MnPd2Te6 (space group C2/m) by r²SCAN+rVV10 -> magnitude of ms(Mn) with SOC 3.67 μB, net spin magnetic moment including spin–orbit interaction 3.44 μB per formula unit
MnSnVF₆ (space group P3̄1c) by r²SCAN+U -> me* (∥ ab) 0.74 m₀, c-axis electron effective mass 0.64 m₀
Li2GdScF8 (space group I-4) by r²SCAN -> V/N 11 Å³/atom
Ba₂Pd₃InSb₄ (space group P4̄m2), 121Sb nuclear gamma resonance (NGR) spectrum by r²SCAN+rVV10 -> ⟨δ⟩ relative to InSb 0.05 mm/s
RaPtCl5 (space group C2/c) by HSE -> largest magnitude of the magnetisation integrated over one Pt-centred atomic sphere 0.22 μB
ThB₄O₈ (space group C2/c) by r²SCAN -> shear modulus G 120 GPa, E-modulus 292 GPa, Poisson ratio 0.21, ρ 5.95 g cm⁻³, B 166 GPa, A^U 0.41
K₃Np₂PuSe₆ (space group C2/m) by r²SCAN+rVV10 -> local magnetic moment on Np 3.74 μB, local magnetic moment on Pu 4.88 μB
Rb₂AcPuTe₄ (space group P2/m) by r²SCAN+rVV10 -> magnetic moment 0.0 μB per atom
U₂PH₂S (space group P3̄m1) by r²SCAN -> U 6d partial density of states at the Fermi level per eV per U atom 0.072, U 5f partial density of states at the Fermi level per eV per U atom 0.81, P 3p partial density of states at the Fermi level per eV per P atom 0.045, H 1s partial density of states at the Fermi level per eV per H atom 0.013, S 3p partial density of states at the Fermi level per eV per S atom 0.065
PdCuAl₃ (space group P3m1) by r²SCAN -> shear modulus G 77.5 GPa, E-modulus 193 GPa, Poisson ratio 0.25, ρ 5.45 g cm⁻³, B 128 GPa, A^U 0.17
Cs₂GdYS₄ (space group P3̄m1), 155Gd nuclear gamma resonance (NGR) spectrum by r²SCAN+rVV10 -> Gd Mössbauer isomer shift with respect to a source in SmPd₃ 0.51 mm/s, Gd quadrupole interaction eQV_zz 2.16 mm/s, principal EFG component Vzz at the Gd site 4.91 ×10²¹ V/m², gadolinium electric field gradient (EFG) asymmetry parameter 0.01
RbH₂Cl₃ (space group C2/c) by r²SCAN -> conduction-band effective mass 0.44 m₀
CaMgNi2Ge2 (space group P-3m1) by r²SCAN -> spectral width of the indefinite-permittivity range 0.09 eV, average interband ε₂ between 800 and 2500 nm 23
Sc₃Ge₅ (space group Fdd2) by r²SCAN -> formation energy -0.6 eV atom⁻¹
AgTe₂S₄ (space group C2/m) by r²SCAN+rVV10 -> DOS(EF) 0.031 per eV per atom
NiIr₅Ga₄ (space group P4/mmm) by r²SCAN -> DOS at the Fermi level (SOC included) 0.33 per eV per atom